Calculated properties

At the PBEsol level, a (001)-oriented film of titanium(IV) oxide (≈14 Å thick, O → S substitution at the outermost O sites) shows an EA of 5.2 eV.
At the LDA level, the (010) surface of Al2B3P5 (space group Cm) (6.8 Å film) shows an EA of 4.9 eV.
According to PET-MAD-S 1.6+D3(BJ) (machine-learned potential), In4AlGaAs6 (space group Cm) has a mean atomic volume of 26 Å³/atom.
According to PBE, a neutral germanium-site vacancy (V_Ge) in germanium(IV) oxide (space group I4_1/amd) (30-atom host supercell) has an average outward breathing displacement of the defect's nearest neighbours of 0.168 Å and a largest displacement of a host atom of 0.387 Å.
At the PBE level, a (0001) slab of BaPb3 (space group R-3m) (t_film = 22.9 Å) shows a density of electronic states g(E) within roughly 0.2 eV on either side of the Fermi level of 0.488 states/eV per atom.
According to PBEsol, CoPtNi (space group P4/nmm) has a mean atomic volume of 12 Å³/atom.
At the PBE level, Ta substituting for Mo (next to 6 Mo and 2 Ti) in Ti2Mo5 (space group Fmmm) (20% Ta) shows a density of electronic states g(E) within roughly 0.4 eV on either side of the Fermi level of 0.947 states/eV per atom.
According to PBEsol, Pb substituting for Ga (6-fold site) in GaAlO3 (space group Cm) (1 in 6) has a lattice parameter along the a axis of 12.22 Å, a lattice parameter b of 3.040 Å, a c-axis lattice parameter of 5.807 Å, an average bond length at the dopant site (6 nearest neighbors) of 2.284 Å and a change in average atomic volume of 4.687 %.
According to r2SCAN+rVV10, fluorine at the oxygen position (F_O) (site 1 of 2) in ScAl3O6 (space group R3) (1 out of 24) (remark: doubtful: it includes the strain energy of another functional's geometry) has a substitution energy of 2.9 eV.
In the lab, bulk AlAs (F-43m) shows a smallest direct gap of 3.1 eV. At the r2SCAN level, a (110) slab of zinc-blende aluminium arsenide (space group F-43m) (t_film = 10.0 Å) shows a calculated direct gap E_g,dir of 1.603 eV.
At the PW91 level, rock-salt scandium(III) nitride shows a density of electronic states g(E) within roughly 0.4 eV on either side of the Fermi level of 0.033 states/eV per atom.
According to MACE-MPA-0 (machine-learned potential), a neutral scandium-on-yttrium antisite defect (Sc_Y) (site 2 of 3) in Y3Sc2AlN6 (space group P3m1) (36-atom supercell, referenced to the pure elements) has a defect formation enthalpy ΔH_f of -0.5 eV.
At the r2SCAN level, a neutral fluorine-site vacancy (V_F) in Rb2PdAgF6 (space group I4/mmm) (30-atom supercell, referenced to the pure elements) (remark: doubtful: this method may have relaxed the cell to another structure than the given one) shows a defect formation enthalpy ΔH_f of 2.8 eV.
According to LDA, a sheet of Zr2N2ClBr (space group R3m) (1 layer) has a heat of formation of -2.3 eV/atom.
At the PBE+D3(BJ) level, a freestanding sheet of In4TeSe2S (space group Cm) (layer number N = 1) shows a calculated bandgap of 1.3 eV.
At the PBEsol level, a (10-11) slab of PdNi4 (space group R-3m) (t_film = 8.8 Å) shows a density of electronic states g(E) within roughly 0.2 eV on either side of the Fermi level of 1.601 states/eV per atom, a spin polarization near the Fermi level of -74.75 % and a maximum spin magnetic moment on a single atom of 0.824 μB.
According to PBEsol, a (11-20) slab of Ga3PAsSb (space group P3m1) (t_film = 6.1 Å) has an EA of 4.8 eV.
According to r2SCAN, a (110) slab of B2 cobalt monoaluminide (space group Pm-3m) (t_film = 12.0 Å) has a workfunction of 4.9 eV.
At the r2SCAN level, chromium at the vanadium position (Cr_V) in TiVSi4 (space group P2_1/m) (1 out of 4) shows a density of electronic states g(E) within roughly 0.4 eV on either side of the Fermi level of 0.423 states/eV per atom.
At the PBE level, Zn5S4Se (space group Imm2) shows a heat of formation of -0.8 eV/atom.
At the PBEsol+SOC level, a (0001) slab of gray antimony (Sb) (t_film = 18.4 Å) (remark: doubtful: it includes the strain energy of another functional's geometry) shows a specific surface energy of 0.3 J/m².
According to LAK, chromium at the tungsten position (Cr_W) in a sheet of WSSe (25% Cr doping) (remark: doubtful) has an EA of 3.9 eV.
According to PBE, a freestanding sheet of Ta2Mo2Se5S3 has a density of electronic states g(E) within roughly 0.4 eV on either side of the Fermi level of 0.471 states/eV per atom.
According to PBE, Sc9AlIn2N12 (space group C2/m) (remark: doubtful) has an electron effective mass m* of 0.38 mₑ.
At the r2SCAN+rVV10 level, a neutral cadmium-site vacancy (V_Cd) (site 4 of 7) in Cd7S5Se2 (space group R3m) (42-atom host supercell) (remark: doubtful: the moment doesn't fit the electron count, so bands are partly filled on this k-mesh) shows a net spin magnetic moment per cell of 1.628 μB and a maximum spin magnetic moment on a single atom of 0.227 μB.
According to PBEsol, GeSiO4 (space group Pmn21) has a mean atomic volume of 9 Å³/atom.
According to revTPSS, a neutral Ti vacancy (site 2 of 3) in Ti5C2N3 (space group R-3m) (40-atom cell) has a density of electronic states g(E) within roughly 0.4 eV on either side of the Fermi level of 0.262 states/eV per atom.
In experiments on AgCl (Fm-3m), the electron affinity is 3 eV. At the r2SCAN level, the (001) surface of rock-salt AgCl (space group Fm-3m) (11.2 Å film) shows an EA of 4.2 eV.
In experiments on SiO2 (amorphous), the ionisation energy is 9.4 eV. According to PBE, a (001) slab of low cristobalite (silicon(IV) oxide) (t_film = 7.1 Å) has an E_vac − E_VBM of 8.1 eV.
According to r2SCAN, zirconium at the titanium position (Zr_Ti) in Hf3TiAl2C2 (space group P3m1) (1 out of 4) has a lattice parameter along the a axis of 3.232 Å, a c-axis lattice parameter of 14.22 Å, an average bond length at the dopant site (3 nearest neighbors) of 2.277 Å and a change in average atomic volume of 1.324 %.
In experiments on Al2O3 (R-3c), the mean surface energy is 1 J/m² (from equilibrium with liquid nickel, sessile drop). At the PET-OMat-S+D3(BJ) (machine-learned potential) level, the (0001) surface of alpha-Al2O3 (space group R-3c) (4.4 Å film) shows a specific surface energy of 2.1 J/m².
At the PBEsol level, IrPtSi2 (space group P2_1/m) (remark: doubtful: it includes the strain energy of another functional's geometry) shows a heat of formation of -0.8 eV/atom.